First-principles data

dissociation of Al(N(CH₃)₂)(CH₃)₂* into Al(CH₃)₂* and N(CH₃)₂* on Al-terminated Al₃Ti(110); harmonic transition-state theory on RPBE//rev-vdW-DF2 (remark: only an estimate, as no saddle converged; further bonds break past the saddle); log10 of the forward rate constant in s⁻¹ (200 °C) 7.2; log10 of the forward rate constant in s⁻¹ (300 °C) 8.3; log10 of the forward rate constant in s⁻¹ (400 °C) 9.1; log10 of the backward rate constant in s⁻¹ (300 °C, per site at unit coverages) 5.8; log10 of the reaction probability per collision from the gas (300 °C) -7.7